Simulation summary

gaseous SiH3(NH2) (name: aminosilane) was studied in binary-encounter-Bethe (BEB) theory on Hartree-Fock orbitals with an ωB97M-V threshold (remark: not checked against measurements), where its total electron ionization cross section at 10 eV equals 0.000703 Å², its total electron ionization cross section at 12 eV equals 0.254 Å², its total electron ionization cross section at 15 eV equals 0.952 Å², its total electron ionization cross section at 20 eV equals 2.53 Å², its total electron ionization cross section at 30 eV equals 4.86 Å² and its total electron ionization cross section at 50 eV equals 6.58 Å². gaseous SiCl2Br (name: bromodichlorosilyl radical) was studied in binary-encounter-Bethe (BEB) theory on Hartree-Fock orbitals with an ωB97M-V threshold (remark: not checked against measurements), where its total electron ionization cross section at 10 eV equals 0.132 Å², its total electron ionization cross section at 12 eV equals 0.375 Å², its total electron ionization cross section at 15 eV equals 1.75 Å², its total electron ionization cross section at 20 eV equals 4.96 Å², its total electron ionization cross section at 30 eV equals 9.08 Å² and its total electron ionization cross section at 50 eV equals 12.2 Å². Within binary-encounter-Bethe (BEB) theory on Hartree-Fock orbitals with an ωB97M-V threshold, gaseous MoBr2(CO)3 (name: dibromotricarbonylmolybdenum) (remark: not checked against measurements; Hartree-Fock's electronic state may differ from DFT's; a ground state's spin is unsure) is found to have a total electron ionization cross section at 10 eV of 0.226 Å², a total electron ionization cross section at 12 eV of 0.932 Å², a total electron ionization cross section at 15 eV of 3.27 Å², a total electron ionization cross section at 20 eV of 6.96 Å², a total electron ionization cross section at 30 eV of 12.9 Å² and a total electron ionization cross section at 50 eV of 17.9 Å². Within binary-encounter-Bethe (BEB) theory on Hartree-Fock orbitals with an ωB97M-V threshold, gaseous SiH3(CH2Ph) (name: (benzyl)silane) (remark: not checked against measurements) is found to have a total electron ionization cross section at 10 eV of 0.423 Å², a total electron ionization cross section at 12 eV of 1.18 Å², a total electron ionization cross section at 15 eV of 3.03 Å², a total electron ionization cross section at 20 eV of 7.13 Å², a total electron ionization cross section at 30 eV of 13.3 Å² and a total electron ionization cross section at 50 eV of 18.2 Å².